| Crystal | Space group | Case | Theory | Remark | E_f [eV] |
|---|---|---|---|---|---|
| orthorhombic Sc3GaO6 | Cmc2_1 | V(Ga)^{×} center, 40 atoms per supercell, pure elements as reference | HSE06 | - | 8.88 |
| tetragonal ZrRhCuSi2 | I-4m2 | V(Cu)^{×} center, 25 atoms per supercell, pure elements as reference | HSE06 | doubtful: it includes the strain energy of another functional's geometry | 0.84 |
| trigonal Hf3PdNiAuAl3 | P3 | H(i)^{×} center, 27 atoms per supercell, pure elements as reference | PET-OMat-S (machine-learned potential) | - | 0.07 |
| triclinic ordered Sn0.25Si0.75 | P1 | V(Sn)^{×} center (site 2 of 2), Sn-rich limit, 32-atom supercell | r2SCAN | - | 3.50 |